{"formula": "SnMoS₂Se₂", "sg": "P2/m", "xc": "LDA", "computed bandgap energy [eV]": 0.0}
{"formula": "In₄GaAlN₆", "sg": "Cm", "xc": "HSE06@PBE", "computed minimum direct energy gap [eV]": 1.621}